Formula  Symmetry  System  Theory  Remark  Result
TaRuN  P4/nmm, No. 129  neutral antisite tantalum on the ruthenium sublattice, cell size N_atoms = 24  PBE  -  electronic DOS in a window of about ±0.4 eV centered on the Fermi energy 0.560 states/eV per atom
fcc Li  -  neutral interstitial lithium, cell size N_atoms = 36  r2SCAN  -  electronic DOS in a window of about ±0.4 eV centered on the Fermi energy 0.437 states/eV per atom
LaPd2As2  I4/mmm  -  r2SCAN+rVV10  -  electronic DOS in a window of about ±0.4 eV centered on the Fermi energy 0.328 states/eV per atom
TaMoTe4  -  nanosheet  r2SCAN  doubtful  electronic DOS in a window of about ±0.4 eV centered on the Fermi energy 0.503 states/eV per atom
InLiO  P4/mmm, No. 123  nitrogen incorporated on the oxygen sublattice, sublattice concentration 1/8  vdW-DF-cx  -  electronic DOS in a window of about ±0.4 eV centered on the Fermi energy 0.238 states/eV per atom
Hf3SSe4Te  P3m1  -  vdW-DF-cx  -  electronic DOS in a window of about ±0.4 eV centered on the Fermi energy 0.140 states/eV per atom
ordered Hf0.8Zr0.2C  R-3m, No. 166  -  PBEsol  -  electronic DOS in a window of about ±0.4 eV centered on the Fermi energy 0.149 states/eV per atom
Ta2Si  I4/mcm, No. 140  tin incorporated on the silicon sublattice, doped with 25% tin  r2SCAN  -  electronic DOS in a window of about ±0.4 eV centered on the Fermi energy 0.549 states/eV per atom
BiVS4  P-6m2  -  BLYP  -  electronic DOS in a window of about ±0.4 eV centered on the Fermi energy 0.693 states/eV per atom; spin polarization around the Fermi energy -9.10 %; largest local magnetic moment (spin contribution) 0.790 μB
Si2C  Pm  -  MS2  doubtful  electronic DOS in a window of about ±0.4 eV centered on the Fermi energy 0.166 states/eV per atom
LuZrAu4  C2/m, No. 12  -  PBEsol  -  electronic DOS in a window of about ±0.4 eV centered on the Fermi energy 0.346 states/eV per atom
PtCu2  I4/mmm, No. 139  -  PBEsol  -  electronic DOS in a window of about ±0.4 eV centered on the Fermi energy 0.450 states/eV per atom